Calculated properties

GGA-PBEsol run on HfTa3Al2C2 (hafnium tantalum aluminum carbide) in P3m1 (remark: doubtful: it includes the strain energy of another functional's geometry) finished: E_f = -0.62 eV/atom
LDA run on Si2GeO6 in C222, biaxial ε∥ = -2%, (010) plane finished: electron effective mass m* = 0.55 mₑ
LAK run on ScInN2 (scandium indium nitride) in R-3m, biaxial ε∥ = +1%, (0001) plane finished: volume per atom = 12.5 A^3/atom
r²SCAN run on LuTaPtZn intermetallic in P4mm finished: density of electronic states g(E) within roughly 0.2 eV on either side of the Fermi level = 0.637 states/eV per atom, Fermi velocity averaged over the Fermi surface = 4.004 10⁵ m/s